baddeleyite-type HfO2, Ca_Hf–N_O center, charge +1, spin 1, on the O site with 3 Hf at a mean 2.08 Å, about C1 symmetry, nucleus: O with 3 Hf at 2.07 to 2.12 Å, 2.55 Å from the atom with the most spin by HSE06 -> oxygen-17 hyperfine interaction tensor eigenvalue closest to zero -3.69 MHz, oxygen-17 hyperfine interaction tensor eigenvalue with the middle absolute value -3.84 MHz, largest-magnitude principal value of the ¹⁷O hyperfine tensor -19.2 MHz, core-polarisation term of the isotropic ¹⁷O HFCC 4.10 MHz